YZrGe (P4/nmm) | GGA-PBEsol | basal-plane ρλ: 13.63 10⁻¹⁶ Ω m² | ρλ product along [001]: 27.98 10⁻¹⁶ Ω m² | Voigt-Reuss-Hill Poisson ratio ν_VRH: 0.279 | polycrystalline longitudinal sound velocity: 4.893 km s⁻¹ | transverse sound velocity v_t of the polycrystalline aggregate: 2.709 km s⁻¹ | Θ_D (elastic): 318.8 K
tetragonal Ni3V (No. 139), on the lattice of TaNi3 | r²SCAN | basal-plane ρλ: 13.32 10⁻¹⁶ Ω m² | ρλ product along [001]: 12.73 10⁻¹⁶ Ω m²
hexagonal ZnPt3 (No. 187) | GGA-PBEsol | basal-plane ρλ: 5.578 10⁻¹⁶ Ω m² | ρλ product along [001]: 10.30 10⁻¹⁶ Ω m²
ZnAu2Al (P4/mmm) | GGA-PBEsol | basal-plane ρλ: 9.662 10⁻¹⁶ Ω m² | ρλ product along [001]: 10.83 10⁻¹⁶ Ω m²